{"formula": "substitutional Mn on Al sites at the Σ5 (310)[001] STGB in L1₂ Al3Sc", "case": "0.95 solute atoms per nm²", "xc": "GGA-PBEsol", "remark": "not checked against measurements", "segregation energy at the most favorable site relative to the corresponding bulk Al3Sc site, negative if segregating [eV]": -1.32}